Calculated properties

## N occupying the oxygen site in amorphous 3:1:1 In-Ga-Zn oxide
HSE06 hybrid DFT results
remark: a learned potential made the glass; not checked against measurements, and a related check on crystals missed
standard deviation over sites of the reaction energy of filling the O vacancy (from ½N2, charge 0 when empty and -1 when filled, Fermi level at the conduction band minimum): 0.59 eV